First-principles data

r2SCAN+U predicts that Rb2Ba2Ni3O9 (P-6m2) has a magnetization M of 0.00 μ_B/atom.
r2SCAN gives tetragonal Fe$_2$PdPt (P4/mmm) a largest local moment of 3.29 μ_B, a volume magnetization μ$_{0M}$ of 1.50 T, a magnitude of the spin polarisation P at the Fermi energy of 63 % and an energy of the lowest non-ferromagnetic order relative to the ferromagnetic state of 59 meV per magnetic atom.
r2SCAN gives GaAlO3 (R-3) a magnetization M of 0.00 μ_B/atom.
HSE06 gives monoclinic Mg$_2$ZrO$_4$ (C2/m) a computed E$_g$ of 5.57 eV.
r2SCAN gives TiW3C4 (R3m) a magnetization M of 0.00 μ_B/atom.
HSEsol gives triclinic Bi$_2$Mg$_{16}$Cd$_7$Te$_{23}$ (P1) a density of 4.63 g/cc.
r2SCAN predicts that monoclinic Ir$_4$GeAs$_3$ (Pm) has an E$_{form}$ of -0.28 eV atom⁻¹.
HSE06 predicts that orthorhombic Mg$_3$GeS$_4$ (Cmmm) has a computed E$_g$ of 2.27 eV.
r2SCAN predicts that tetragonal CeCmO$_4$ (P4/nmm) has an E$_{form}$ of -3.37 eV atom⁻¹.
r2SCAN+rVV10 gives IrSiTe (P21/c) a computed E$_g$ of 1.14 eV.
PBEsol gives tetragonal Na$_2$Mg$_5$HfTa$_4$Ru$_4$ (P4mm) an E$_{form}$ of -0.23 eV atom⁻¹.
r2SCAN+rVV10 gives trigonal Li$_4$Sr$_3$Mg$_2$Sb$_2$S$_4$ (P$\bar{3}$m1) a density of 3.30 g/cc, an E$_{compound}$ − E$_{competing}$ phases of 72 meV per atom and a cohesive energy of 3.76 eV atom⁻¹.
r2SCAN+rVV10 gives monoclinic Pb$_2$WO$_5$ (Cc) a magnetization M of 0.00 μ_B/atom.
r2SCAN+rVV10 predicts that CsTi3SnBi3 (R-3m) has a mean specific surface energy of the Wulff polyhedron of 0.35 J m⁻², a percentage area of the main crystallographic form in the equilibrium habit of 71 %, an ECS flatness of 4.56, an elongation of the Wulff shape of 1, a degree of sphericity of the equilibrium crystal habit of 0.62 and a formation energy of a 5 nm nanoparticle of -0.292 eV atom⁻¹.
r2SCANh predicts that triclinic Y$_{17}$Fe$_6$SbO$_{36}$ (P1) has an E$_{form}$ of -3.26 eV atom⁻¹.
r2SCAN predicts that monoclinic Rb$_2$NaCa$_4$CuI$_{12}$ (C2/m) has a shear modulus G of 6 GPa and an E-modulus of 16 GPa.